First-principles data

Calculations on Ni$_2$Lu$_4$C$_4$N (No. 25) with r2SCAN+rVV10 yield a ρ$_{calc}$ of 10.51 g/cm³, a decomposition energy (negative if stable) of 31 meV atom⁻¹, an atomisation energy per atom of 6.58 eV atom⁻¹ and a Fermi-level density of states of 0.28 per eV per atom.
Calculations on PbSnF6 (R-3) with DFT (r2SCAN) yield a ρ$_{calc}$ of 6.77 g/cm³ and a decomposition energy (negative if stable) of -34 meV atom⁻¹.
With DFT (r2SCAN), we obtain for AuTa$_5$TiGe (No. 25) a ρ$_{calc}$ of 14.75 g/cm³, a decomposition energy (negative if stable) of 127 meV atom⁻¹, an atomisation energy per atom of 6.63 eV atom⁻¹ and a Fermi-level density of states of 1.23 per eV per atom.
With DFT (r2SCAN), we obtain for KNa$_2$Nb$_2$O$_{14}$P$_3$ (No. 15) a ρ$_{calc}$ of 3.45 g/cm³, a decomposition energy (negative if stable) of 5 meV atom⁻¹ and an atomisation energy per atom of 5.59 eV atom⁻¹.
With r2SCAN+rVV10, we obtain for Sr$_2$H$_2$IBr (No. 129) a ρ$_{calc}$ of 4.52 g/cm³, a decomposition energy (negative if stable) of 11 meV atom⁻¹ and an atomisation energy per atom of 3.42 eV atom⁻¹.
With DFT-PBE, we obtain for In$_6$Te$_5$Se$_4$ (No. 157) a ρ$_{calc}$ of 5.35 g/cm³, a decomposition energy (negative if stable) of 32 meV atom⁻¹ and an atomisation energy per atom of 2.82 eV atom⁻¹.
Calculations on Ca$_2$Na$_8$Rb$_3$H$_7$ (No. 139) with DFT (r2SCAN) yield a ρ$_{calc}$ of 1.58 g/cm³, a decomposition energy (negative if stable) of 30 meV atom⁻¹, an atomisation energy per atom of 1.83 eV atom⁻¹ and a Fermi-level density of states of 0.23 per eV per atom.
With r2SCAN+rVV10, we obtain for RhRbAs (No. 129) a ρ$_{calc}$ of 4.85 g/cm³, a decomposition energy (negative if stable) of -6 meV atom⁻¹, an atomisation energy per atom of 3.82 eV atom⁻¹ and a Fermi-level density of states of 0.55 per eV per atom.
Calculations on Sr3Ru(CN)4 (Cm) with r2SCAN+rVV10 yield a ρ$_{calc}$ of 3.86 g/cm³ and an atomisation energy per atom of 5.82 eV atom⁻¹.
Calculations on Zn$_3$Li$_2$NaP$_3$ (No. 44) with r2SCAN+rVV10 yield a ρ$_{calc}$ of 3.66 g/cm³, a decomposition energy (negative if stable) of 76 meV atom⁻¹ and an atomisation energy per atom of 2.76 eV atom⁻¹.
With r2SCAN+rVV10, we obtain for SnNa$_2$GeBr$_6$ (No. 146) a ρ$_{calc}$ of 3.73 g/cm³, a decomposition energy (negative if stable) of 30 meV atom⁻¹ and an atomisation energy per atom of 2.98 eV atom⁻¹.
With r2SCAN+rVV10, we obtain for PtPdSi (No. 119) a ρ$_{calc}$ of 12.00 g/cm³, a decomposition energy (negative if stable) of 44 meV atom⁻¹, an atomisation energy per atom of 5.83 eV atom⁻¹ and a Fermi-level density of states of 0.31 per eV per atom.
Calculations on HgCa$_2$Te (No. 63) with DFT (r2SCAN) yield a ρ$_{calc}$ of 5.49 g/cm³, an atomisation energy per atom of 2.90 eV atom⁻¹ and a Fermi-level density of states of 0.405 per eV per atom.
Calculations on ThMgN$_2$ (No. 141) with DFT (r2SCAN) yield a ρ$_{calc}$ of 7.56 g/cm³ and an atomisation energy per atom of 5.65 eV atom⁻¹.
Calculations on PdNa$_2$Cl$_4$ (No. 123) with r2SCAN+rVV10 yield a ρ$_{calc}$ of 3.03 g/cm³, a decomposition energy (negative if stable) of 33 meV atom⁻¹ and an atomisation energy per atom of 3.21 eV atom⁻¹.
With r2SCAN+rVV10, we obtain for RbICl$_2$ (No. 205) a ρ$_{calc}$ of 3.45 g/cm³, a decomposition energy (negative if stable) of 14 meV atom⁻¹ and an atomisation energy per atom of 2.55 eV atom⁻¹.
Calculations on AlAuSe$_2$ (No. 115) with r2SCAN+rVV10 yield a ρ$_{calc}$ of 6.62 g/cm³ and an atomisation energy per atom of 3.74 eV atom⁻¹.
Calculations on RhAgRb$_2$I$_6$ (No. 87) (NSP calculation) with r2SCAN+rVV10 yield a ρ$_{calc}$ of 5.34 g/cm³ and an atomisation energy per atom of 2.78 eV atom⁻¹.
With DFT (r2SCAN), we obtain for MgLi$_2$H$_4$ (No. 91) a ρ$_{calc}$ of 1.02 g/cm³ and a decomposition energy (negative if stable) of 10 meV atom⁻¹.
With DFT (r2SCAN), we obtain for CaPb$_4$P$_3$O$_{13}$H (No. 173) a ρ$_{calc}$ of 6.38 g/cm³, a decomposition energy (negative if stable) of -4 meV atom⁻¹ and an atomisation energy per atom of 5.04 eV atom⁻¹.
With DFT (r2SCAN), we obtain for Ga$_4$YbLi (No. 187) a ρ$_{calc}$ of 6.91 g/cm³, a decomposition energy (negative if stable) of -40 meV atom⁻¹, an atomisation energy per atom of 3.02 eV atom⁻¹ and a Fermi-level density of states of 0.62 per eV per atom.
With DFT-PBEsol, we obtain for Zr$_3$CS$_2$ (No. 166) a ρ$_{calc}$ of 6.15 g/cm³ and a Fermi-level density of states of 0.19 per eV per atom.
Calculations on CuSrH$_3$ (No. 221) with DFT (r2SCAN) yield a ρ$_{calc}$ of 4.89 g/cm³, an atomisation energy per atom of 2.91 eV atom⁻¹ and a Fermi-level density of states of 0.045 per eV per atom.
Calculations on Tl2Sr2U3O12 (R-3m) with DFT (r2SCAN) yield a ρ$_{calc}$ of 8.43 g/cm³, a decomposition energy (negative if stable) of 11 meV atom⁻¹ and an atomisation energy per atom of 6.07 eV atom⁻¹.